| Crystal | Space group | Method | Result |
|---|---|---|---|
| MnCoP | No. 62 | DFT (r2SCAN) | D(E_F) 0.29 per eV per atom |
| AcCrPoO6 | No. 163 | r2SCAN shifted to the HSE06 gap | ordinary refractive index at 589 nm 3.17; index of refraction along c at a wavelength of 589 nm 2.14 |
| strontium chloride phosphate | No. 176 | r2SCAN shifted to the HSE06 gap | photon energy at which the direct absorption coefficient reaches 1 μm⁻¹ 7.76 eV; calculated absorption onset relative to the band gap 0.84 eV; photon energy at which the direct absorption coefficient reaches 10 μm⁻¹ 8.14 eV; linear absorption coefficient (direct transitions, 589 nm) 0.00 per μm; photovoltaic efficiency limit of a 0.5 μm film from direct optical transitions 0.0 % |
| C14H12BrNO | No. 4 | r2SCAN+rVV10 shifted to the HSE06 gap | static refractive index n(0) 1.88; electronic part of the relative permittivity (ε_el) 3.55; real part of the complex refractive index at 589 nm 1.97; optical birefringence (λ → ∞) 0.496; Δn(589 nm) 0.611; Abbe number 13 |
| Zr2Ir2Zn | No. 71 | DFT (r2SCAN) | unscreened free-carrier plasma energy ħω_p 4.02 eV; smallest principal Drude plasma energy ħω_p 3.06 eV; energy of the lowest-lying plasmon 13.61 eV; opaque-surface solar absorptance α_sol 44 %; visible light transmittance of a 10 nm film 32 %; width of the photon-energy range with hyperbolic dispersion 0.00 eV |
| NaAuS4O14 | P21/c | r2SCAN + spin-orbit coupling | VB spin splitting 0.00 meV; k-linear spin-splitting coefficient of the valence band 0.00 eV Å; spin-orbit-induced spin splitting in the conduction band 0.00 meV; linear spin-splitting coefficient of the conduction band 0.00 eV Å |
| CuZn4Ga | No. 140 | DFT (r2SCAN) | intraband plasma frequency 6.52 eV; root-mean-square Fermi velocity 9.58 ×10⁵ m/s; ρ_0λ product 11.9 ×10⁻¹⁶ Ω m²; ω_p,min 6.26 eV; maximum Drude plasma frequency 6.65 eV; resistivity–mean free path product along the best axis 11.4 ×10⁻¹⁶ Ω m² |
| C5H9N2NaO6 | P-1 | r2SCAN+rVV10 | C24 -0.9 GPa; C25 -0.3 GPa; C26 -1.0 GPa; C34 0.4 GPa; C35 0.5 GPa; C36 -4.5 GPa |